When RbAlSb2 (space group Pna21) is calculated with r2SCAN+rVV10, the crystal density is 4.09 g cm⁻³, the signed distance to the hull of all other phases (positive above) is 8 meV per atom and the atomisation energy per atom is 2.96 eV atom⁻¹.
When AuTeI (space group P21/c) is calculated with r2SCAN+rVV10, the crystal density is 7.38 g cm⁻³, the signed distance to the hull of all other phases (positive above) is 47 meV per atom and the atomisation energy per atom is 2.67 eV atom⁻¹.
When magnesium aluminium oxide spinel is calculated with r²SCAN, the crystal density is 3.59 g cm⁻³ and the signed distance to the hull of all other phases (positive above) is -42 meV per atom. Measurements on it find a density of 3.55 g/cm³ (spinel, given as specific gravity).
When LiCr5Se8 (space group R3m) is calculated with r²SCAN, the crystal density is 5.05 g cm⁻³, the signed distance to the hull of all other phases (positive above) is 97 meV per atom, the atomisation energy per atom is 3.62 eV atom⁻¹ and the DOS at the Fermi level is 0.29 per eV per atom.